| Formula | Space group | Theory | Distance to the next valence band [eV] |
|---|---|---|---|
| C5H9N2O4P | P21 | r2SCAN+rVV10 | 0.00 |
| (CS2)(S12) | R-3m | r2SCAN+rVV10 | 0.03 |
| alpha-strontium pyrophosphate | - | r2SCAN | 0.00 |
| C14H17NO5 | P2_1 | r2SCAN+rVV10 | 0.00 |
| KBaHI2 | P4/nmm | r2SCAN+rVV10 | 0.54 |
| CsKZrS3 | C2/c | r2SCAN+rVV10 | 0.06 |
| Er2(CO3)3 | I2_13 | r2SCAN | 0.00 |
| C15H18ClNO4S | P2_1 | r2SCAN+rVV10 | 0.00 |
| Y3Au3Bi4 | I-43d | r2SCAN+rVV10 | 0.00 |
| Rb6Si10O23 | Amm2 | r2SCAN | 0.00 |
| C9H9N5O3 | Cc | r2SCAN+rVV10 | 0.00 |
| Bi2PdZrO6 | C2 | r2SCAN | 0.46 |
| Na3AsSe3 | P2_13 | r2SCAN+rVV10 | 0.00 |
| Rb4AuOBr | I4mm | r2SCAN+rVV10 | 0.00 |
| Fr2CdFe(CN)6 | Fm-3m | r2SCAN | 0.00 |
| thallium dihydrogen phosphite | Pna2_1 | r2SCAN | 0.22 |
| Ho2SiO4Se | Pbcm | r2SCAN | 0.00 |
| Bi7Ta3O18 | P1 | r2SCAN | 0.07 |
| Zr2Pd2AlBi | I-42d | r2SCAN | 0.00 |
| BaWS4 | I4_1/a | r2SCAN+rVV10 | 0.00 |
| Na3YSc2Se6 | C2/m | r2SCAN | 0.00 |
| SrCa2PbS4 | Imma | r2SCAN+rVV10 | 0.34 |
| Rb2PtC2 | P-3m1 | r2SCAN | 0.00 |
| Na5InO4 | Pbca | r2SCAN | 0.00 |
| ordered MoTe0.5Se1.5 | P3m1 | r2SCAN+rVV10 | 0.39 |
| Ag2Ga2TeSe3 | C2 | r2SCAN+rVV10 | 0.15 |
| DyMoB4 | Pbam | r2SCAN | 0.00 |
| C18H14ClN3 | P-1 | r2SCAN+rVV10 | 0.25 |
| Na2CaPbCl8 | P2/m | r2SCAN+rVV10 | 0.18 |
| CuPSe4 | C2/c | r2SCAN+rVV10 | 0.00 |
| Cs3B6H12Se4Br | P6_3mc | r2SCAN | 0.00 |
| Ca3In2Ge3O12 garnet | - | r2SCAN | 0.00 |